DFT results

| Compound | Space group | Functional | Result |
|---|---|---|---|
| MoNi5Cu2 | I4/mmm | r2SCAN | average interband ε₂ between 800 and 2500 nm 62 |
| Ba3Pd7In2 | R-3m | r2SCAN | nearest-neighbour Pd–In distance 2.71 angstrom; shortest Pd–Pd bond length 2.82 angstrom; nearest-neighbour Ba–Pd distance 3.32 angstrom; nearest-neighbour Ba–In distance 3.38 angstrom |
| BaAg6In12 | R-3m | r2SCAN | product of resistivity and electron mean free path along the least favourable axis 22.4 ×10⁻¹⁶ Ω m² |
| triclinic ScPSe3S | P-1 | r2SCAN+rVV10 | main component Vzz of the EFG tensor at Sc 1.61 ×10²¹ V/m²; EFG asymmetry parameter η at the Sc site 0.74; absolute value of eQV_zz/h at the scandium nucleus 8.55 MHz; highest ν_NQR(Sc) 1.73 MHz; main component Vzz of the EFG tensor at P -1.28 ×10²¹ V/m²; EFG asymmetry parameter η at the P site 0.44 |
| tetragonal Pt4Ag | I4/mmm | r2SCAN | real part of the dielectric constant at a wavelength of 633 nm -18; absorptive part ε2 of the complex permittivity for 633 nm light 22 |
| hexagonal Nb4AuGeC2 | P-6m2 | r2SCAN | average Nb Bader charge 1.44 e; average Au Bader charge -1.09 e; average Ge Bader charge -0.89 e; average C Bader charge -1.89 e |
| monoclinic In5Sn | C2/m | r2SCAN | reflectance (λ = 450 nm) 88 %; reflectance (λ = 550 nm) 86 %; reflectance (λ = 633 nm) 85 %; reflectance (λ = 650 nm) 84 % |
| tetragonal Y8InSe4 | I4/m | r2SCAN+rVV10 | main component Vzz of the EFG tensor at In 1.03 ×10²¹ V/m²; EFG asymmetry parameter η at the In site 0.00; absolute value of eQV_zz/h at the indium nucleus 19.2 MHz; highest ν_NQR(In) 3.21 MHz; main component Vzz of the EFG tensor at Se 2.19 ×10²¹ V/m²; EFG asymmetry parameter η at the Se site 0.65 |
| triclinic C12H15N3O4 | P1 | r2SCAN+rVV10 | V/N 9 Å3/atom |
| Mn2GaN | P63/mmc | r2SCAN | electronic density of states at the Fermi level N(EF) 0.43 per eV per atom |
| HgNbCl4 | P4/mcc | HSE06 | calculated E_gap 0.0 eV |
| orthorhombic KGdBeSe3 | Cmcm | r2SCAN+rVV10 | average K Bader charge 0.82 e; average Gd Bader charge 1.85 e; average Be Bader charge 1.62 e; average Se Bader charge -1.43 e |
| monoclinic HfTi3Bi2 | C2/m | r2SCAN | D(EF) with spin-orbit interaction 0.52 per eV per atom |
| orthorhombic Li2CdSiO4 | Pnma | r2SCAN shifted to the HSE06 gap | direct optical absorption onset E_onset at 1 μm⁻¹ 5.29 eV; calculated offset of the absorption onset above the band gap 0.68 eV; direct optical absorption onset E_onset at 10 μm⁻¹ 5.77 eV; optical absorption coefficient for vertical transitions at a wavelength of 589 nm 0.00 per μm; ideal PCE at 0.5 μm absorber thickness (direct transitions only) 0.0 % |
| half-Heusler ErPtBi | - | r2SCAN | absorption cross section per particle volume (C_abs/V) for a small sphere immersed in water, 400 to 700 nm 10 μm²/μm³; absorption cross section per particle volume (C_abs/V) for a small sphere immersed in water, 700 to 1350 nm 2.5 μm²/μm³ |
| rhombohedral K2AgEuCl6 | R-3m | r2SCAN+rVV10 | electronic density of states at the Fermi level N(EF) 0.34 per eV per atom |
| hexagonal ZrTi6Sn6 | P6/mmm | r2SCAN | formation energy per atom -0.4 eV atom⁻¹ |
| monoclinic CuCrTe4 | P2/m | r2SCAN+rVV10 | calculated Eg (with SOC) 0.00 eV |
| MoCoP | Pnma | r2SCAN | product of resistivity and electron mean free path along the least favourable axis 50.7 ×10⁻¹⁶ Ω m²; current spin polarization 28 % |
| orthorhombic Mg2CrO2(BO3) | Pbam | r2SCAN+U | energy offset ΔE to the next same-spin valence band 0.00 eV |
| K3ReH8 | I-42m | r2SCAN | occupation n_3p per K atom 6.0; occupied K 3p band center relative to the valence band maximum -14.58 eV; occupation n_5d per Re atom 6.3; occupied Re 5d band center relative to the valence band maximum -2.73 eV; occupation n_1s per H atom 1.2; occupied H 1s band center relative to the valence band maximum -3.66 eV |
| monoclinic HfPN3 | C2/c | r2SCAN | shear modulus 119 GPa; Young's modulus 301 GPa; Poisson's ratio 0.27; density 7.72 g cm⁻³; modulus of hydrostatic compression 208 GPa; universal elastic anisotropy index 1.0 |
| monoclinic K2Ba2USe6 | C2/m | r2SCAN+rVV10 | V/N 35 Å3/atom |
| monoclinic Tl2Ti2O5 | C2/m | r2SCAN | occupation n_2p per O atom 4.9; occupied O 2p band center relative to the valence band maximum -2.31 eV |